We ran r2SCAN meta-GGA on Rh3Sn2Ge (Cmcm) and found that its elastic constant C44 is 98.5 GPa, its elastic constant C55 is 88.6 GPa and its elastic constant C66 is 16.5 GPa.
When Er2Ni2Pb (Cmmm) is calculated with r2SCAN meta-GGA, the elastic constant C44 is 43.4 GPa, the elastic constant C55 is 34.1 GPa and the elastic constant C66 is 51.4 GPa.
When CrAmO6 (C2) is calculated with r²SCAN+rVV10, the elastic constant C46 is -2.3 GPa.
We ran r2SCAN meta-GGA on Ho3Os4Si13 (Pm-3n) and found that its elastic constant C11 is 282 GPa, its elastic constant C12 is 88.8 GPa and its elastic constant C44 is 93.2 GPa.
When Y2ScAl6 (P6/mmm) is calculated with r2SCAN meta-GGA, the elastic constant C11 is 188 GPa, the elastic constant C12 is 41.1 GPa, the elastic constant C13 is 47.2 GPa, the elastic constant C33 is 106 GPa and the elastic constant C44 is 80.7 GPa.
We ran r2SCAN meta-GGA on Ag2CdZn3Ga2S8 (P1) and found that its elastic constant C45 is -0.1 GPa, its elastic constant C46 is 0.1 GPa and its elastic constant C56 is 0.0 GPa.
We ran r2SCAN meta-GGA on Pb2CdTeO6 (C2/c) and found that its elastic constant C46 is -7.1 GPa.
When C4H4Mn3O10P2 (P-1) is calculated with r²SCAN+U+rVV10, the elastic constant C44 is 17.6 GPa, the elastic constant C55 is 43.8 GPa, the elastic constant C66 is 18.6 GPa, the elastic constant C14 is -4.4 GPa, the elastic constant C15 is -0.8 GPa and the elastic constant C16 is -7.7 GPa.
When Fe2Ir (C2/m) is calculated with r2SCAN meta-GGA, the elastic constant C11 is 301 GPa, the elastic constant C12 is 162 GPa, the elastic constant C13 is 154 GPa, the elastic constant C22 is 283 GPa, the elastic constant C23 is 191 GPa and the elastic constant C33 is 316 GPa.
When Mn3Sb4(N2H4)2(OH)2S8 (P-1) is calculated with r²SCAN+rVV10, the elastic constant C11 is 43.3 GPa, the elastic constant C12 is 15.8 GPa, the elastic constant C13 is 18.8 GPa, the elastic constant C22 is 74.1 GPa, the elastic constant C23 is 24.6 GPa and the elastic constant C33 is 56.2 GPa.
We ran r2SCAN meta-GGA on VP3 (Imm2) and found that its elastic constant C44 is 138 GPa, its elastic constant C55 is 153 GPa and its elastic constant C66 is 77.9 GPa.
When ordered Ba0.5Sr0.5Si (Amm2) is calculated with r2SCAN meta-GGA, the elastic constant C44 is 25.3 GPa, the elastic constant C55 is 17.8 GPa and the elastic constant C66 is 46.2 GPa.
We ran r2SCAN meta-GGA on Y4MgAg2Au (R-3m) and found that its elastic constant C11 is 104 GPa, its elastic constant C12 is 55.8 GPa, its elastic constant C13 is 44.1 GPa, its elastic constant C33 is 112 GPa, its elastic constant C44 is 25.9 GPa and its elastic constant C14 is -3.9 GPa.
When YZn11Al (C2/m) is calculated with r2SCAN meta-GGA, the elastic constant C46 is 0.1 GPa.
We ran r²SCAN+rVV10 on ordered Sr0.5Ca0.5Bi3 (P4/mmm) and found that its elastic constant C11 is 56.0 GPa, its elastic constant C12 is 47.4 GPa, its elastic constant C13 is 45.4 GPa, its elastic constant C33 is 57.8 GPa, its elastic constant C44 is 19.0 GPa and its elastic constant C66 is 18.7 GPa.
When TiAu4Al (C2/m) is calculated with r2SCAN meta-GGA, the elastic constant C44 is 80.5 GPa, the elastic constant C55 is 48.6 GPa, the elastic constant C66 is 66.0 GPa, the elastic constant C15 is 3.5 GPa, the elastic constant C25 is -8.6 GPa and the elastic constant C35 is 20.2 GPa.